DFT results

VGe2O6 (C2/c) / PBEsol / softest optical mode frequency at q = 0 (negative if unstable) 62.94 cm^-1
Hf4Se (I-42d) / PBEsol / softest optical mode frequency at q = 0 (negative if unstable) 75.15 cm^-1
TiTaMo3 (Fmm2) / PET-MAD-S 1.6 (machine-learned potential) / softest optical mode frequency at q = 0 (negative if unstable) 67.64 cm^-1
FePd5 (Cmmm) / MEAM (force field) / softest optical mode frequency at q = 0 (negative if unstable) 105.7 cm^-1
NbRhPt3 (Cmcm) / PET-OMat-S (machine-learned potential) / softest optical mode frequency at q = 0 (negative if unstable) 69.65 cm^-1
LaYIrGa (Amm2) / PET-OMat-S (machine-learned potential) / softest optical mode frequency at q = 0 (negative if unstable) 50.40 cm^-1
La4In3 (R-3) / SevenNet-l3i5 (machine-learned potential) / softest optical mode frequency at q = 0 (negative if unstable) 14.21 cm^-1
W2MoGe2Si4 (I4mm) / PBEsol / softest optical mode frequency at q = 0 (negative if unstable) 106.5 cm^-1